Calculated properties

Q: What does DFT (r2SCAN) give for an extra Y atom in amorphous SiOₓ with x = 1.5 (for q = 0, averaged over cells with only the lowest-energy site of each counted) (remark: not checked against measurements; the glass is a bond-switching model)?
A: The solution energy (against bulk Y) is 0.31 eV and the solution energy (against a free Y atom) is -3.80 eV.